Simulation summary

When V3Au2 (110) (I4/mmm, no. 139) (d_slab = 8.6 Å) is calculated with r2SCAN+SOC, the density of states within about 0.2 eV of the Fermi energy is 0.773 states/eV per atom. When TiIrO4 (110) (I41md, no. 109) (d_slab = 9.3 Å) is calculated with DFT-r2SCAN, the E_vac − E_VBM is 6.74 eV. When IrRh2Zn (100) (I4/mmm, no. 139) (d_slab = 7.6 Å) is calculated with optPBE-vdW, the calculated electronic band gap is 0.00 eV. We ran DFT-r2SCAN on Mg4Cd2Y3Ag3 (Imm2, no. 44) and found that its volume per atom is 21.7 Å3/atom. We ran DFT-PBEsol on the Sn_In defect (6-fold site) in CsIn3 (F222, no. 22) (1/18 substitution) and found that its density of states within about 0.4 eV of the Fermi energy is 0.332 states/eV per atom. We ran DFT-HSE06 on Cd6SO5 (R3, no. 146) and found that its formation enthalpy is -0.96 eV per atom. We ran r2SCAN+SOC on SrZnGa (010) (Imm2, no. 44) (d_slab = 11.3 Å) (remark: doubtful) and found that its density of states within about 0.2 eV of the Fermi energy is 0.410 states/eV per atom. We ran vdW-DF2 on the (100) surface of MoCoGa (I4mm) (11.0 Å film) and found that its net spin moment is 0.21 μ_B/atom. When Mo substituting for Cu in L10 AuCu (P4/mmm) (1 in 16) is calculated with DFT-PBEsol, the substitutional energy is 1.80 eV. We ran DFT-PBEsol on A15 Nb3Al (Pm-3n) and found that its density of states within about 0.4 eV of the Fermi energy is 1.266 states/eV per atom. When stannite-type Zn2CuGaS4 is calculated with TASK, the calculated electronic band gap is 2.55 eV. We ran SCAN+rVV10 on the neutral V_I defect (5-fold site) in α-cesium tetraiodocadmate (P21/m, no. 11) (28 atoms per supercell) (remark: doubtful) and found that its total spin magnetic moment of the cell is 0.999 Bohr magnetons. We ran mBEEF on the W_Nb defect (6-fold site) in Nb2V2C3 (R3m, no. 160) (1/8 substitution) and found that its density of states within about 0.4 eV of the Fermi energy is 0.528 states/eV per atom. When the neutral Ag_i defect in Ag5Cu (P4/mmm, no. 123) (24 atoms per supercell) is calculated with HSEsol, the density of states within about 0.4 eV of the Fermi energy is 0.219 states/eV per atom. We ran DFT-r2SCAN on the neutral V_Ti defect (8-fold site) in MgTi3Co4 (R-3m, no. 166) (32 atoms per supercell) (remark: doubtful) and found that its density of states within about 0.4 eV of the Fermi energy is 0.483 states/eV per atom, its spin polarisation in the vicinity of the Fermi level is 32.30 %, its total spin magnetic moment of the cell is 4.958 Bohr magnetons and its highest spin moment of any atom is 0.986 Bohr magnetons. When the neutral V_N defect in Zr3CN (R3m, no. 160) (35 atoms per supercell) is calculated with DFT-PBEsol (remark: doubtful: the average over energy may be far from the value at the Fermi level itself, and can even change the other way), the density of states within about 0.4 eV of the Fermi energy is 0.567 states/eV per atom.